Simulation summary

A freestanding 0.37 nm (101) film of copper dialuminide [I4/mcm] (6-atomic-layer slab, both surfaces Al-terminated, unrelaxed spacing of 0.34 Å to the subsurface Cu layer, T = 300 K, transport along [11̄1̄]) was studied in r2SCAN meta-GGA (remark: not checked against measurements), where its ballistic conductance per unit width equals 4.29 G₀/nm, its G_ballistic/A equals 0.889 ×10¹⁵ S/m², its bulk-normalized ballistic conductance per area equals 0.931 and its conductivity normalised by its bulk value at the same constant τ equals 0.498. gaseous AsCl2(OtBu) (name: (tert-butoxy)dichloroarsine) was studied in ωB97M-V//ωB97X-D3(BJ) (remark: the ion is at best metastable), where its E(cation//cation) − E(cation//neutral) equals -0.70 eV. Within transition-state theory on r2SCAN+rVV10, the reaction [C5H4N]* + Ru(EtCp)2 → EtCp* + [C5H4N]Ru(EtCp)* (Ru(EtCp)2 = bis(ethylcyclopentadienyl)ruthenium) at a full inhibitor layer of pyridine (bound by pyridine → C5H4N* + ½ H2; 4.7 per nm²) on Cu(111) (clean surface) (surface cell area 1.48 nm², p = 10 Pa) (remark: not checked against measurements; from a constrained structure, not a true saddle; with estimated vibrations) is found to have a log10(A / s⁻¹) for the reaction from the adsorbed state at 250 °C of 13.9 and a log k (base 10, k in s⁻¹) for the surface reaction from the adsorbed state at 250 °C of -51.1. Within optB88-vdW//rev-vdW-DF2, the reaction CH2C* → CHC* + H* on Si-terminated tetragonal WSi2(112) (remark: not checked against measurements; the surface itself rearranges) is found to have a reaction energy with each species adsorbed separately of -0.22 eV. the aqueous cleavage of the Ge-Ge bond of Ge(OH)3-GeH3 (a cluster model of germanium) by HF2⁻ (3 further explicit waters, etchant at 1 mol/L, an alternative to the lowest path found, associative path) was studied in PBE0-D3(BJ)/SMD//B3LYP-D4 (remark: this method missed its lab check; ωB97M-V's barriers for Ge and SiGe are far above those from measured etch rates), where its activation free energy at 25 °C (largest rise from the reactants or any earlier minimum) equals 138.9 kJ/mol. the cleavage of the Ga–As bond by H₂SO₄ in water for the Ga(OH)₂(H₂O)-AsH₂ cluster model of GaAs (route starting with metal binding of the new group, in 1 M pre-associated etchant with 3 extra explicit solvent waters) was studied in PBE0-D3(BJ)/SMD//B3LYP-D4 (remark: this method missed its lab check; the metal has fewer neighbors than in many solids, so may react far more easily than its film; the metal may hold too few waters; ωB97M-V's barriers on metals are below measured ones), where its Gibbs free energy barrier at 25 °C (largest rise from the reactants or any preceding minimum, including off-path minima) equals 65.4 kJ/mol and its log₁₀(k_TST/s⁻¹) per bond (25 °C, [preassociated etchant] = 1 M) equals 1.3. polar o-ZrO₂ with 6.25% of the cations replaced by Er and 1.56% of the O sites left vacant as compensation ((111) film, -2% biaxial strain, one Zr₃₀Er₂O₆₃ SQS) was studied in r2SCAN+rVV10, where its average effective coordination number of Er equals 6.4, its average bond length of Er equals 2.236 angstrom, its average effective coordination number of Zr equals 6.7, its average bond length of Zr equals 2.130 angstrom, its average effective coordination number of O equals 3.4 and its average bond length of O equals 2.134 angstrom. Within CCSD(T)//ωB97X-D3(BJ), the reaction P(SiH₃)₃(g) + e⁻ → P(SiH₃)₂⁺(g, rearranged) + SiH₃(g) + 2e⁻ (remark: not checked against measurements) is found to have an E_th (thermochemical, 0 K) of 10.51 eV. an isolated pair of neutral Be and Bi atoms (lowest electronic state found, relative to the separate atoms) was studied in scalar-relativistic r2SCAN (remark: not checked against measurements; lacks spin-orbit coupling, which matters here), where its pair interaction energy at an interatomic distance of 0.8 Å equals 129.4 eV, its pair interaction energy at an interatomic distance of 0.9 Å equals 82.60 eV, its pair interaction energy at an interatomic distance of 1 Å equals 54.07 eV, its pair interaction energy at an interatomic distance of 1.1 Å equals 36.15 eV, its pair interaction energy at an interatomic distance of 1.2 Å equals 24.49 eV and its pair interaction energy at an interatomic distance of 1.3 Å equals 16.68 eV. ZrO₂ with the monoclinic P21/c structure and dual cation substitution by Al (3.12%) and Ta (3.12%) (cell and ions relaxed to zero stress, single Zr₃₀AlTaO₆₄ SQS cell) was studied in DFT (PBEsol) (remark: not checked against measurements), where its energy above the polar orthorhombic phase (Pca2_1) equals -54.4 meV per formula unit. the gas-phase reaction Si(CF3)(NMe2)3 → Si(NMe2)3 + CF3 was studied in a collision-limit estimate on ωB97M(2)//PBE0-D3(BJ) (remark: not checked against measurements), where its upper-bound log10 k(p→∞) at 200 °C, with k in s⁻¹ equals -23.9, its upper-bound log10 k(p→∞) at 300 °C, with k in s⁻¹ equals -16.3 and its upper-bound log10 k(p→∞) at 400 °C, with k in s⁻¹ equals -11.0. Within HISS, O interstitial near the amorphous HfO₂/amorphous In₃GaZn₂O₈ interface (5.8 Å into the amorphous In3GaZn2O8 from interface 2, bonded to 1 O at charge +2, bonded to 1 Ga + 2 In + 1 Zn at charge -2, Fermi level at the VBM of amorphous In3GaZn2O8, against O2 molecules) (remark: one site in one model; the defect moves or rebonds away from this site; not checked against measurements) is found to have a ΔE_f, charge state 0 of 1.15 eV and a ΔE_f, charge state -1 of 3.58 eV.